## Rb2HgS2 [I4/mmm, #139]
r2SCAN+rVV10 results
remark: without LO-TO splitting
highest phonon wavenumber at q = 0 (without LO–TO splitting): 378 1/cm

## In2Sn17 [C2, #5]
HSE06 hybrid DFT results
calculated band gap Eg: 0.74 eV

## LaPd2Be2C [I4/mmm]
phonons alone in r2SCAN, at 300 K results
r2SCAN electron mean free path at room temperature: 22.5 nm

## Si2As2Te [Imm2]
HSE06 hybrid DFT results
calculated direct gap Eg^dir: 0.70 eV
density ρ: 4.41 g cm⁻³

## NaNbBr2Cl6 [P-1, #2], gap: HSE06, wavelength: 633, thickness: 500
r2SCAN with independent particles and HSE06's gap, at 633 nm results
n at 633 nm (for ħω < direct Eg): 2.20
refractive-index anisotropy Δn at 633 nm (when below the direct energy gap): 0.534

## GaAcO3 [R-3c, #167]
r2SCAN meta-GGA results
electron DOS mass: 0.31 m₀
lightest principal electron mass: 0.30 m₀
electron effective mass in the heaviest direction: 0.33 m₀
energy separation to the next conduction band at the CBM: 1.06 eV
hole density-of-states effective mass: 7.59 m₀
hole effective mass in the lightest direction: 0.86 m₀

## BaAlSiH [P3m1, #156]
AMSET without the carriers' screening of phonons (r2SCAN's bands fitted to HSE06's, with spin-orbit coupling) results
hole drift mobility μ computed using AMSET at a carrier density of 10¹⁹ cm⁻³ and 300 K: 43 cm²/Vs
hole POP scattering rate at room temperature (undoped crystal): 26.7 per ps
POP share of the total hole scattering rate at room temperature (pure crystal): 88 %

## CsNa2BP2 [I4/mmm]
r2SCAN+rVV10 results
average volume per atom: 26.9 Å3/atom